At the HSE06 on r2SCAN geometries level, the nearest metal to an H on metal at an O vacancy holding one H (charge +1) in a-InGaZnO$_4$ (cooling rate 3 K/ps) (remark: such values missed their lab check, which had only other elements; a learned potential made the glass; some sites include a lasting rearrangement of the glass) shows a mean absolute nuclear quadrupole coupling constant C_Q of indium-115 across 5 sites where that atom is indium of 236 MHz, a minimum magnitude of the ¹¹⁵In quadrupolar coupling constant C_Q over 5 In sites of 174 MHz, an upper end of the range of ¹¹⁵In C_Q magnitudes at 5 indium sites of 364 MHz and a site-to-site variation in the absolute ¹¹⁵In quadrupole coupling constant C_Q (1σ, 5 indium sites) of 75 MHz.
According to r2SCAN, a metal with a share of the trapped electrons at an O vacancy holding one H (charge -1; with two electrons trapped on metals) in In-Ga-Zn oxide (amorphous, 1:4:1 metal atomic ratio) (remark: such values missed their lab check, which had only other elements; a learned potential made the glass; some sites include a lasting rearrangement of the glass; most sites are probably less stable than at charge +1) has a mean absolute nuclear quadrupole coupling constant C_Q of indium-115 across 4 sites where that atom is indium of 304 MHz, a minimum magnitude of the ¹¹⁵In quadrupolar coupling constant C_Q over 4 In sites of 151 MHz, an upper end of the range of ¹¹⁵In C_Q magnitudes at 4 indium sites of 511 MHz and a site-to-site variation in the absolute ¹¹⁵In quadrupole coupling constant C_Q (1σ, 4 indium sites) of 150 MHz.
At the r2SCAN level, the nearest metal to an H on metal at an O vacancy holding one H (charge +1) in In-Ga-Zn oxide (amorphous, 3:1:1 metal atomic ratio) (remark: such values missed their lab check, which had only other elements; a learned potential made the glass; some sites include a lasting rearrangement of the glass) shows a mean absolute nuclear quadrupole coupling constant C_Q of indium-115 across 5 sites where that atom is indium of 223 MHz, a minimum magnitude of the ¹¹⁵In quadrupolar coupling constant C_Q over 5 In sites of 118 MHz, an upper end of the range of ¹¹⁵In C_Q magnitudes at 5 indium sites of 360 MHz and a site-to-site variation in the absolute ¹¹⁵In quadrupole coupling constant C_Q (1σ, 5 indium sites) of 115 MHz.
At the r2SCAN level, a metal with a share of the trapped electrons at an O vacancy (charge 0) in a-InGaO (In:Ga = 1:1) (remark: such values missed their lab check, which had only other elements; a learned potential made the glass; some sites may ionize in a larger cell; some sites aren't minima in HSE06; some sites include a lasting rearrangement of the glass) shows a mean absolute nuclear quadrupole coupling constant C_Q of indium-115 across 17 sites where that atom is indium of 290 MHz, a minimum magnitude of the ¹¹⁵In quadrupolar coupling constant C_Q over 17 In sites of 164 MHz, an upper end of the range of ¹¹⁵In C_Q magnitudes at 17 indium sites of 406 MHz, a site-to-site variation in the absolute ¹¹⁵In quadrupole coupling constant C_Q (1σ, 17 indium sites) of 64 MHz, a mean magnitude of the ¹¹⁵In quadrupolar coupling constant C_Q over the 12 sites coordinated by 4 O of 289 MHz and a mean magnitude of the ¹¹⁵In quadrupolar coupling constant C_Q over the 3 sites coordinated by 5 O of 274 MHz.
According to LAK on r2SCAN geometries, the nearest metal to an H on metal at interstitial H (charge -1) in amorphous In-Ga-Zn oxide (In:Ga:Zn = 10:1:1) (remark: such values missed their lab check, which had only other elements; a learned potential made the glass; some sites include a lasting rearrangement of the glass; most sites probably have a lower form) has a mean absolute nuclear quadrupole coupling constant C_Q of indium-115 across 14 sites where that atom is indium of 253 MHz, a minimum magnitude of the ¹¹⁵In quadrupolar coupling constant C_Q over 14 In sites of 178 MHz, an upper end of the range of ¹¹⁵In C_Q magnitudes at 14 indium sites of 379 MHz, a site-to-site variation in the absolute ¹¹⁵In quadrupole coupling constant C_Q (1σ, 14 indium sites) of 60 MHz, a size of the quadrupole coupling C_Q of ¹¹⁵In (mean over the 4 sites where it's bonded to 4 O and 1 H) of 287 MHz and a size of the quadrupole coupling C_Q of ¹¹⁵In (mean over the 10 sites where it's bonded to 5 O and 1 H) of 240 MHz.
At the r2SCAN level, a metal with a share of the trapped electrons at interstitial H (charge -1; with two electrons trapped on metals) in a-InZnO (In:Zn = 5:1) (remark: such values missed their lab check, which had only other elements; a learned potential made the glass; most sites may ionize in a larger cell; most sites include a lasting rearrangement of the glass; most sites are probably less stable than at charge +1) shows a mean absolute nuclear quadrupole coupling constant C_Q of indium-115 across 13 sites where that atom is indium of 250 MHz, a minimum magnitude of the ¹¹⁵In quadrupolar coupling constant C_Q over 13 In sites of 109 MHz, an upper end of the range of ¹¹⁵In C_Q magnitudes at 13 indium sites of 410 MHz, a site-to-site variation in the absolute ¹¹⁵In quadrupole coupling constant C_Q (1σ, 13 indium sites) of 86 MHz, a mean magnitude of the ¹¹⁵In quadrupolar coupling constant C_Q over the 4 sites coordinated by 3 O of 316 MHz and a mean magnitude of the ¹¹⁵In quadrupolar coupling constant C_Q over the 3 sites coordinated by 4 O of 203 MHz.
At the r2SCAN level, the nearest metal to an H on metal at interstitial H (charge -1) in In-Ga-Zn oxide (amorphous, 2:2:1 metal atomic ratio) (remark: such values missed their lab check, which had only other elements; a learned potential made the glass; some sites aren't minima in HSE06; some sites include a lasting rearrangement of the glass; most sites probably have a lower form) shows a mean absolute nuclear quadrupole coupling constant C_Q of indium-115 across 15 sites where that atom is indium of 232 MHz, a minimum magnitude of the ¹¹⁵In quadrupolar coupling constant C_Q over 15 In sites of 68 MHz, an upper end of the range of ¹¹⁵In C_Q magnitudes at 15 indium sites of 544 MHz, a site-to-site variation in the absolute ¹¹⁵In quadrupole coupling constant C_Q (1σ, 15 indium sites) of 132 MHz, a size of the quadrupole coupling C_Q of ¹¹⁵In (mean over the 5 sites where it's bonded to 4 O and 1 H) of 254 MHz and a size of the quadrupole coupling C_Q of ¹¹⁵In (mean over the 8 sites where it's bonded to 5 O and 1 H) of 197 MHz.
According to HSE06 on r2SCAN geometries, a metal with a share of the trapped electrons at interstitial H (charge -1; with two electrons trapped on metals) in a-InZnO (In:Zn = 2:1) (remark: such values missed their lab check, which had only other elements; a learned potential made the glass; most sites may ionize in a larger cell; some sites aren't minima in HSE06; most sites include a lasting rearrangement of the glass; most sites are probably less stable than at charge +1) has a mean magnitude of the ¹¹⁵In quadrupolar coupling constant C_Q over the 4 sites coordinated by 5 O of 142 MHz.
At the HSE06 on r2SCAN geometries level, the nearest metal to an H on metal at interstitial H (charge -1) in In-Ga-Zn oxide (amorphous, 4:2:3 metal atomic ratio) (remark: such values missed their lab check, which had only other elements; a learned potential made the glass; some sites include a lasting rearrangement of the glass; most sites probably have a lower form) shows a mean absolute nuclear quadrupole coupling constant C_Q of indium-115 across 14 sites where that atom is indium of 252 MHz, a minimum magnitude of the ¹¹⁵In quadrupolar coupling constant C_Q over 14 In sites of 92 MHz, an upper end of the range of ¹¹⁵In C_Q magnitudes at 14 indium sites of 452 MHz, a site-to-site variation in the absolute ¹¹⁵In quadrupole coupling constant C_Q (1σ, 14 indium sites) of 105 MHz, a size of the quadrupole coupling C_Q of ¹¹⁵In (mean over the 6 sites where it's bonded to 4 O and 1 H) of 316 MHz and a size of the quadrupole coupling C_Q of ¹¹⁵In (mean over the 8 sites where it's bonded to 5 O and 1 H) of 205 MHz.
At the r2SCAN level, a metal with a share of the trapped electrons at an O vacancy holding one H (charge -1; with two electrons trapped on metals) in amorphous In-Ga oxide (In:Ga = 2:1) (remark: such values missed their lab check, which had only other elements; a learned potential made the glass; some sites may ionize in a larger cell; most sites are probably less stable than at charge +1) shows a mean absolute nuclear quadrupole coupling constant C_Q of indium-115 across 5 sites where that atom is indium of 304 MHz, a minimum magnitude of the ¹¹⁵In quadrupolar coupling constant C_Q over 5 In sites of 139 MHz, an upper end of the range of ¹¹⁵In C_Q magnitudes at 5 indium sites of 435 MHz and a site-to-site variation in the absolute ¹¹⁵In quadrupole coupling constant C_Q (1σ, 5 indium sites) of 109 MHz.
At the r2SCAN level, a metal with a share of the trapped electrons at an O vacancy (charge 0) in a-InGaO (In:Ga = 3:1) (remark: such values missed their lab check, which had only other elements; a learned potential made the glass; some sites may ionize in a larger cell; some sites aren't minima in HSE06; some sites include a lasting rearrangement of the glass) shows a mean magnitude of the ¹¹⁵In quadrupolar coupling constant C_Q over the 5 sites coordinated by 5 O of 188 MHz.
According to r2SCAN, a metal with a share of the trapped electrons at interstitial H (charge -1; with two electrons trapped on metals) in amorphous In-Ga-Zn oxide (In:Ga:Zn = 1:2:1) (remark: such values missed their lab check, which had only other elements; a learned potential made the glass; some sites may ionize in a larger cell; most sites include a lasting rearrangement of the glass; most sites are probably less stable than at charge +1) has a mean absolute nuclear quadrupole coupling constant C_Q of indium-115 across 14 sites where that atom is indium of 328 MHz, a minimum magnitude of the ¹¹⁵In quadrupolar coupling constant C_Q over 14 In sites of 205 MHz, an upper end of the range of ¹¹⁵In C_Q magnitudes at 14 indium sites of 451 MHz, a site-to-site variation in the absolute ¹¹⁵In quadrupole coupling constant C_Q (1σ, 14 indium sites) of 69 MHz, a mean magnitude of the ¹¹⁵In quadrupolar coupling constant C_Q over the 5 sites coordinated by 3 O of 373 MHz and a mean magnitude of the ¹¹⁵In quadrupolar coupling constant C_Q over the 7 sites coordinated by 4 O of 307 MHz.
At the r2SCAN level, the nearest metal to an H on metal at an O vacancy holding two H (charge 0) in In-Ga-Zn oxide (amorphous, 5:1:3 metal atomic ratio) (remark: such values missed their lab check, which had only other elements; a learned potential made the glass; some sites include a lasting rearrangement of the glass) shows a mean absolute nuclear quadrupole coupling constant C_Q of indium-115 across 6 sites where that atom is indium of 284 MHz, a minimum magnitude of the ¹¹⁵In quadrupolar coupling constant C_Q over 6 In sites of 182 MHz, an upper end of the range of ¹¹⁵In C_Q magnitudes at 6 indium sites of 441 MHz and a site-to-site variation in the absolute ¹¹⁵In quadrupole coupling constant C_Q (1σ, 6 indium sites) of 104 MHz.
According to r2SCAN, a metal with a share of the trapped electrons at an O vacancy (charge 0) in In-Ga-Zn oxide (amorphous, 3:1:2 metal atomic ratio) (remark: such values missed their lab check, which had only other elements; a learned potential made the glass; some sites may ionize in a larger cell; some sites include a lasting rearrangement of the glass) has a mean magnitude of the ¹¹⁵In quadrupolar coupling constant C_Q over the 7 sites coordinated by 5 O of 150 MHz.
At the LAK on r2SCAN geometries level, the nearest metal to an H on metal at an O vacancy holding two H (charge 0) in In-Ga-Zn oxide (amorphous, 1:1:2 metal atomic ratio) (remark: such values missed their lab check, which had only other elements; a learned potential made the glass; some sites include a lasting rearrangement of the glass) shows a mean absolute nuclear quadrupole coupling constant C_Q of indium-115 across 5 sites where that atom is indium of 318 MHz, a minimum magnitude of the ¹¹⁵In quadrupolar coupling constant C_Q over 5 In sites of 188 MHz, an upper end of the range of ¹¹⁵In C_Q magnitudes at 5 indium sites of 442 MHz and a site-to-site variation in the absolute ¹¹⁵In quadrupole coupling constant C_Q (1σ, 5 indium sites) of 94 MHz.
According to LAK on r2SCAN geometries, a metal with a share of the trapped electrons at interstitial H (charge -1; with two electrons trapped on metals) in In-Ga-Zn oxide (amorphous, 1:3:2 metal atomic ratio) (remark: such values missed their lab check, which had only other elements; a learned potential made the glass; some sites may ionize in a larger cell; some sites include a lasting rearrangement of the glass; most sites are probably less stable than at charge +1) has a mean absolute nuclear quadrupole coupling constant C_Q of indium-115 across 14 sites where that atom is indium of 326 MHz, a minimum magnitude of the ¹¹⁵In quadrupolar coupling constant C_Q over 14 In sites of 202 MHz, an upper end of the range of ¹¹⁵In C_Q magnitudes at 14 indium sites of 517 MHz, a site-to-site variation in the absolute ¹¹⁵In quadrupole coupling constant C_Q (1σ, 14 indium sites) of 101 MHz, a mean magnitude of the ¹¹⁵In quadrupolar coupling constant C_Q over the 5 sites coordinated by 3 O of 296 MHz and a mean magnitude of the ¹¹⁵In quadrupolar coupling constant C_Q over the 6 sites coordinated by 4 O of 363 MHz.